Simulation summary

compound & symmetry & theory & electrons per atom (filled shells, Gd 5d) & band centre from the valence band top (filled shells, Gd 5d) [eV] & electrons per atom (filled shells, Gd 4f) & band centre from the valence band top (filled shells, Gd 4f) [eV] & electrons per atom (filled shells, V 3d) & band centre from the valence band top (filled shells, V 3d) [eV] \\
\hline
GdVO$_{3}$ & No. 2 & r²SCAN+U & 1.2 & -4.60 & 7.1 & -4.17 & 3.1 & -2.32 \\